Computed values

When ordered Mn2CoGe0.5Si0.5 (space group P-4m2, No. 115) is calculated with r²SCAN, the imaginary dielectric function ε2 (interband only) at 0.5 eV is 18, the imaginary dielectric function ε2 (interband only) at 0.75 eV is 42, the imaginary dielectric function ε2 (interband only) at 1 eV is 33, the imaginary dielectric function ε2 (interband only) at 1.25 eV is 32, the imaginary dielectric function ε2 (interband only) at 1.5 eV is 28 and the imaginary dielectric function ε2 (interband only) at 2 eV is 28. We ran r2SCAN+rVV10 on SnTe2 (space group R-3m) and found that its imaginary dielectric function ε2 (interband only) at 0.5 eV is 27, its imaginary dielectric function ε2 (interband only) at 0.75 eV is 35, its imaginary dielectric function ε2 (interband only) at 1 eV is 37, its imaginary dielectric function ε2 (interband only) at 1.25 eV is 26, its imaginary dielectric function ε2 (interband only) at 1.5 eV is 20 and its imaginary dielectric function ε2 (interband only) at 2 eV is 13. When Ca12PtZn6 (space group Im-3) is calculated with r²SCAN, the imaginary dielectric function ε2 (interband only) at 0.5 eV is 100, the imaginary dielectric function ε2 (interband only) at 0.75 eV is 50, the imaginary dielectric function ε2 (interband only) at 1 eV is 28, the imaginary dielectric function ε2 (interband only) at 1.25 eV is 18, the imaginary dielectric function ε2 (interband only) at 1.5 eV is 16 and the imaginary dielectric function ε2 (interband only) at 2 eV is 7.7. When Ba2Pd4ZnGa3 intermetallic (space group P-4m2, No. 115) is calculated with r²SCAN, the imaginary dielectric function ε2 (interband only) at 3 eV is 6.6 and the imaginary dielectric function ε2 (interband only) at 5 eV is 4.7. We ran r²SCAN on the platinum indium antimonide Pt9InSb2 (space group P4/mmm, No. 123) and found that its imaginary dielectric function ε2 (interband only) at 0.5 eV is 19, its imaginary dielectric function ε2 (interband only) at 0.75 eV is 22, its imaginary dielectric function ε2 (interband only) at 1 eV is 20, its imaginary dielectric function ε2 (interband only) at 1.25 eV is 14, its imaginary dielectric function ε2 (interband only) at 1.5 eV is 19 and its imaginary dielectric function ε2 (interband only) at 2 eV is 40. We ran r²SCAN on Mg2Ni2Al intermetallic (space group Immm, No. 71) and found that its imaginary dielectric function ε2 (interband only) at 0.5 eV is 90, its imaginary dielectric function ε2 (interband only) at 0.75 eV is 25, its imaginary dielectric function ε2 (interband only) at 1 eV is 13, its imaginary dielectric function ε2 (interband only) at 1.25 eV is 12, its imaginary dielectric function ε2 (interband only) at 1.5 eV is 15 and its imaginary dielectric function ε2 (interband only) at 2 eV is 15. When the iridium indium boride Ir6InB5 (space group C2/m, No. 12) is calculated with r²SCAN, the imaginary dielectric function ε2 (interband only) at 3 eV is 15 and the imaginary dielectric function ε2 (interband only) at 5 eV is 11. When the strontium palladium germanide Sr3Pd2Ge3 (space group Cmcm, No. 63) is calculated with r²SCAN, the imaginary dielectric function ε2 (interband only) at 0.5 eV is 38, the imaginary dielectric function ε2 (interband only) at 0.75 eV is 27, the imaginary dielectric function ε2 (interband only) at 1 eV is 19, the imaginary dielectric function ε2 (interband only) at 1.25 eV is 17, the imaginary dielectric function ε2 (interband only) at 1.5 eV is 17 and the imaginary dielectric function ε2 (interband only) at 2 eV is 11.